Calculated properties

clean Si(100)-p(2×2) surface with asymmetric dimers, surface Si atom (bonded to 3 Si, and to N of the adsorbate; 0.2 Å below the adsorbate-free surface's top heavy atom) beside intact adsorbed SiH3(NEt2), coverage 0.85 per nm² | r2SCAN ΔSCF on r2SCAN+rVV10 geometries (remark: its lab check passed, but had no case like this; at best metastable, as a reacted form is lower) | EB(Si 2p3/2) (adsorbate-free surface E_vac = 0, calibrated to one experimental line) 105.01 eV | Si 2p3/2 core-level shift with respect to the substrate line 0.76 eV | Si 2p3/2 BE shift from the substrate line (initial-state part only) 0.67 eV | final-state relaxation term in BE(Si 2p3/2) − BE(substrate Si 2p3/2) 0.09 eV